{"formula": "the gas-phase ion-pair formation e⁻ + TeH(NiPr2) → TeH⁻ + NiPr2⁺ (rearranged) + e⁻", "xc": "ωB97M-V//ωB97X-D3(BJ)", "remark": "not checked against measurements", "0 K thermochemical threshold energy [eV]": 4.20}
{"formula": "gas-phase dissociative electron attachment e⁻ + W(CO)4(py) → W(CO)3(py)⁻ + CO", "case": "py: pyridine", "xc": "PBE0-D3(BJ)//ωB97X-D3(BJ)", "remark": "not checked against measurements", "0 K thermochemical threshold energy [eV]": 0.12}